compound; symmetry; functional; magnetization M [μB per atom]
MnV₅O₁₂; Amm2, No. 38; r2SCANh; 0.44